At the r²SCAN+rVV10 level, Al-substituted polar orthorhombic HfO2 with Al on 6.25% of cation sites, having compensating vacancies on 1.56% and uncompensated vacancies on 1.56% of its O sites (relaxed lattice parameters and positions (zero stress), one Hf30Al2O62 SQS, no configurational averaging) shows a mean Born effective charge of Al of 3.36 e, a mean Born effective charge of Hf of 5.10 e and a mean Born effective charge of O of -2.58 e. At the r²SCAN+rVV10 level, tetragonal (P42/nmc) HfO2 co-doped with 6.25 at.% Al and 6.25 at.% Ta (cation basis) (on a (001) polar-phase template at +2% epitaxial strain, in its own energetically favored orientation, one Hf28Al2Ta2O64 quasirandom configuration) (remark: the tetragonal cell is distorted, and is tetragonal only on average) shows a mean Born effective charge of Al of 3.27 e, a mean Born effective charge of Hf of 5.15 e, a mean Born effective charge of Ta of 6.23 e and a mean Born effective charge of O of -2.55 e. At the r²SCAN+rVV10 level, wurtzite-structure AlN containing 25 at.% zinc and 25 at.% tin relative to total cations (relaxed lattice parameters and positions (zero stress), one Al24Zn12Sn12N48 SQS, no configurational averaging) shows a mean Born effective charge of Al (perpendicular to c) of 2.60 e, a mean Born effective charge of Al (along c) of 2.71 e, a mean Born effective charge of Zn (perpendicular to c) of 1.92 e, a mean Born effective charge of Zn (along c) of 2.04 e, a mean Born effective charge of Sn (perpendicular to c) of 3.27 e and a mean Born effective charge of Sn (along c) of 3.53 e. At the r²SCAN+rVV10 level, wurtzite AlN doped with 33.3% Gd on the cation sites ((0001)-oriented film at -3% biaxial strain, single Al32Gd16N48 special quasirandom structure) shows a mean Born effective charge of Al (perpendicular to c) of 2.62 e, a mean Born effective charge of Al (along c) of 2.74 e, a mean Born effective charge of Gd (perpendicular to c) of 3.29 e, a mean Born effective charge of Gd (along c) of 3.34 e, a mean Born effective charge of N (perpendicular to c) of -2.84 e and a mean Born effective charge of N (along c) of -2.94 e.